Simulation summary

KLi2P in No. 160 by GGA-PBEsol -> formation energy from the elements -0.53 eV/atom
AuCaZn3 in No. 107 by HSE -> formation energy from the elements -0.36 eV/atom
Cr3Rb3S4Se2 in No. 1 by GGA-PBEsol -> formation energy from the elements -0.85 eV/atom
AuCd2AlSe4 in I-42m by r²SCAN -> formation energy from the elements -0.67 eV/atom
NbTiGe in I4/mmm by GGA-PBEsol -> formation energy from the elements -0.57 eV/atom
GaN2SnTi4 in No. 187 by WC (remark: doubtful: it includes the strain energy of another functional's geometry) -> formation energy from the elements -1.25 eV/atom
Hf4MoPd in No. 123 by HSE (remark: doubtful: it includes the strain energy of another functional's geometry) -> formation energy from the elements -0.19 eV/atom
C2VZr in No. 194 by r²SCAN -> formation energy from the elements -0.69 eV/atom
GeHf in No. 62 by r²SCAN -> formation energy from the elements -0.69 eV/atom
ScIn2GaN4 in Pmm2 by r2SCAN+D3(BJ)-ATM -> formation energy from the elements -0.55 eV/atom
Hf2N2S in No. 164 by PET-MAD-S 1.6 (machine-learned potential) -> formation energy from the elements -2.03 eV/atom
PPt5Sn in No. 123 by RPA@r2SCAN -> formation energy from the elements -0.40 eV/atom
GeNi3Si2Ti3 in No. 189 by GGA-PBEsol -> formation energy from the elements -0.82 eV/atom
CuHfNiPt in No. 216 by r²SCAN -> formation energy from the elements -0.54 eV/atom
AgF6GeTl in No. 149 by SevenNet-l3i5 (machine-learned potential) -> formation energy from the elements -2.10 eV/atom
MgCdHgS3 in Cm by LDA -> formation energy from the elements -0.79 eV/atom
Cr3Fe3Ir2N2 in No. 69 by GGA-PBEsol (remark: doubtful) -> formation energy from the elements -0.25 eV/atom
ordered In0.25Ga0.5Al0.25As in No. 111 by r2SCAN+D3(BJ) (remark: doubtful: it includes the strain energy of another functional's geometry) -> formation energy from the elements -0.45 eV/atom
ordered Lu2Se2.5S0.5 in No. 2 by SCAN+rVV10 (remark: doubtful: the cell isn't fully relaxed) -> formation energy from the elements -2.04 eV/atom
CuGePSe in No. 160 by HSE -> formation energy from the elements -0.22 eV/atom
CsRbS in No. 131 by AM05 -> formation energy from the elements -1.18 eV/atom
Na2HOBr in P21/m by SevenNet-0 (machine-learned potential) -> formation energy from the elements -1.50 eV/atom
Cu4InSn in No. 216 by r²SCAN -> formation energy from the elements 0.04 eV/atom
Cu3Ta in No. 123 by LDA -> formation energy from the elements 0.07 eV/atom